First-principles data

We ran PBE+D3(BJ) on rhombohedral Sb1 Sc1 Se2 Te1 (#160) and found that its E<sub>f</sub> is -0.85 eV atom⁻¹.
When orthorhombic Ge9 Sn1 (#44) is calculated with DFT (PBE), the E<sub>f</sub> is 0.02 eV atom⁻¹.
When monoclinic Al1 As3 Bi1 Ga3 (#6) is calculated with DFT (PBEsol), the E<sub>f</sub> is -0.19 eV atom⁻¹.
When TiSnAs2S2 (Imm2) is calculated with optB88-vdW (remark: doubtful: it includes the strain energy of another functional's geometry), the E<sub>f</sub> is -0.53 eV atom⁻¹.
When orthorhombic Fe1 Gd2 O7 Sb1 (#74) is calculated with PBE+U, the E<sub>f</sub> is -2.84 eV atom⁻¹.
We ran PBE+D3(BJ) on hexagonal Mo2 Nb1 S8 W1 (#187) and found that its E<sub>f</sub> is -1.04 eV atom⁻¹.
When Mn2HfTiO6 (R3) is calculated with DFT (PBE), the E<sub>f</sub> is -2.45 eV atom⁻¹.
When tetragonal Al2 O6 Sn1 Sr1 (#121) is calculated with r2SCAN meta-GGA, the E<sub>f</sub> is -2.68 eV atom⁻¹.
We ran MACE-MPA-0 (machine-learned potential) on hexagonal cadmium sulfide (remark: doubtful: it includes the strain energy of another functional's geometry) and found that its E<sub>f</sub> is -0.64 eV atom⁻¹. When CdS (P63mc) is measured, the formation enthalpy is -162 kJ/mol (α (hexagonal), 298 K).
We ran WC on orthorhombic As1 Cl1 Ga2 (#31) (remark: doubtful: it includes the strain energy of another functional's geometry) and found that its E<sub>f</sub> is -0.30 eV atom⁻¹.
When NdCoB2 (Pmn21) is calculated with DFT (PBE), the E<sub>f</sub> is -0.27 eV atom⁻¹.
We ran PBE+U on orthorhombic Co1 La3 O8 Ti1 (#63) and found that its E<sub>f</sub> is -3.29 eV atom⁻¹.
We ran DFT (PBEsol) on tetragonal Co1 N1 O2 Sr1 (#123) and found that its E<sub>f</sub> is -1.12 eV atom⁻¹.
When trigonal vanadium diselenide (#164) is calculated with r2SCAN+rVV10 (remark: doubtful: it includes the strain energy of another functional's geometry), the E<sub>f</sub> is -0.81 eV atom⁻¹.
When InAlPSb (Pmm2) is calculated with PET-MAD-S 1.6 (machine-learned potential), the E<sub>f</sub> is -0.32 eV atom⁻¹.
When orthorhombic Cu2 Pt1 (#71) is calculated with PET-OMat-S (machine-learned potential), the E<sub>f</sub> is -0.12 eV atom⁻¹.
We ran DFT (PBEsol) on an isolated sheet of Cl5 Sn1 and found that its E<sub>f</sub> is -0.42 eV atom⁻¹.
We ran PET-MAD-S 1.6 (machine-learned potential) on hexagonal Bi1 Pd1 (#194) and found that its E<sub>f</sub> is -0.30 eV atom⁻¹.
We ran DFT-LDA on cubic cesium hexachlorostannate (#225) and found that its E<sub>f</sub> is -1.76 eV atom⁻¹.
We ran MACE-MPA-0 (machine-learned potential) on tetragonal Cd1 P4 S1 Ti4 (#139) and found that its E<sub>f</sub> is -0.66 eV atom⁻¹.
When orthorhombic C4 Ge1 Sn3 (#25) is calculated with DFT-LDA, the E<sub>f</sub> is 0.78 eV atom⁻¹.
We ran DFT (PBEsol) on HfSnS2Se2 (P3m1) (remark: doubtful: it includes the strain energy of another functional's geometry) and found that its E<sub>f</sub> is -0.93 eV atom⁻¹.
When tetragonal Cu1 Mn2 S4 Sc1 (#123) is calculated with SevenNet-0 (machine-learned potential) (remark: doubtful: it relaxed to a cell whose proportions differ from the given one's by over 8%), the E<sub>f</sub> is -0.56 eV atom⁻¹.
We ran DFT (PBE) on trigonal Pb1 Se1 Te1 Zn1 (#156) and found that its E<sub>f</sub> is -0.41 eV atom⁻¹.